First-principles data

According to r2SCAN+rVV10 with HSE06 band edges, a rhombohedral Ga2O3(0001)/hexagonal MoS2(0001) stack has a valence band offset Ev(Ga2O3) − Ev(MoS2) of -1.21 eV and a conduction band offset Ec(Ga2O3) − Ec(MoS2) of 1.98 eV.

According to r2SCAN+rVV10, a cubic Ir(100)/cubic BaSnO3(100) junction (remark: this method failed a lab check: work of separation) has an interface separation energy of 2.16 J m-2.

According to r2SCAN+rVV10 with HSE06 band edges, cubic ZrC(100) on a B1 CdO(100) substrate (remark: this method failed a lab check: a barrier's change between two metals on one substrate) has a φBn of -0.860 eV and a φBp of 1.74 eV.

At the r2SCAN+rVV10 level, Fm-3m SrF2(110) on P42/mnm CoF2(100) shows an interface separation energy of 0.516 J m-2, a d_min (film–substrate) of 1.96 Å and an interface dipole (ID) of -1.65 eV.